First-principles data

We ran G0W0+BSE on TiSiO4 in I-4 (+1.5% biaxial strain in the (001) plane) and found that its Eb^exc of the direct-exciton ground state is 2.291 eV, its energy of the first bright exciton is 5.896 eV and its BSE refractive index at 589 nm is 1.601.
We ran HSE06+BSE on rhombohedral SnCaNa2Cl6 in R3 and found that its Eb^exc of the direct-exciton ground state is 0.845 eV, its energy of the first bright exciton is 3.857 eV and its BSE refractive index at 589 nm is 2.054.
When monoclinic TaLi3O4 in C2/m is calculated with HSE06+BSE, the Eb^exc of the direct-exciton ground state is 1.065 eV and the BSE refractive index at 589 nm is 2.039.
When rutile MgF2 in P42/mnm (started as Pnnm) is calculated with G0W0+BSE, the Eb^exc of the direct-exciton ground state is 1.761 eV, the energy of the first bright exciton is 10.55 eV and the BSE refractive index at 589 nm is 1.380. Experiment gives it a refractive index of 1.39 (at 500 nm, wavelength approximate).
We ran HSE06+BSE on KSc2NbO6 in R3 (on the lattice of KLu2NbO6) and found that its Eb^exc of the direct-exciton ground state is 0.896 eV, its energy of the first bright exciton is 4.276 eV and its BSE refractive index at 589 nm is 2.183.
We ran HSE06+BSE on trigonal TiP2O6F2 in P-3m1 (-1.5% biaxial strain in the (0001) plane) and found that its Eb^exc of the direct-exciton ground state is 1.399 eV, its energy of the first bright exciton is 3.412 eV and its BSE refractive index at 589 nm is 1.833.
We ran HSE06+BSE on orthorhombic Pb2SrF6 in Immm and found that its Eb^exc of the direct-exciton ground state is 1.021 eV, its energy of the first bright exciton is 5.181 eV and its BSE refractive index at 589 nm is 1.877.
We ran HSE06+BSE on LiMg2AlO4 in I-42m and found that its Eb^exc of the direct-exciton ground state is 0.795 eV, its energy of the first bright exciton is 5.340 eV and its BSE refractive index at 589 nm is 1.729.
We ran HSE06+BSE on AlAsO4 in F-43m and found that its Eb^exc of the direct-exciton ground state is 1.976 eV and its BSE refractive index at 589 nm is 1.529. As measured, AlAsO4 (trigonal, P3121) has a refractive index of 1.596 (at 589.6 nm).
When delafossite CuAlO2 in R-3m (+0.8% uniaxial strain along [11-20]) is calculated with HSE06+BSE (remark: doubtful: the reference from which the result counts may be unsound), the Eb^exc of the direct-exciton ground state is 0.585 eV.
When cubic NbGaF6 in Fm-3m is calculated with HSE06+BSE, the Eb^exc of the direct-exciton ground state is 1.960 eV and the BSE refractive index at 589 nm is 1.715.
We ran HSE06+BSE on monoclinic ordered CsSi0.5Ge0.5H3 in Pm (on the lattice of Rb2SiGeH6) and found that its Eb^exc of the direct-exciton ground state is 0.554 eV and its energy of the first bright exciton is 2.355 eV.